Formula	Symmetry	Functional	Remark	ΔH_f [eV/atom]
TiNb2Ga4	I4/mmm	MACE-MPA-0 (machine-learned potential)	-	-0.3
RbTlCdSe2	C2/m	r2SCAN meta-GGA	doubtful: it includes the strain energy of another functional's geometry	-0.9
Ag₂BaSiS₂Te₂	C2	r2SCAN meta-GGA	-	-0.8
ZrHfN	P3m1	mBEEF	doubtful: it includes the strain energy of another functional's geometry	-1.3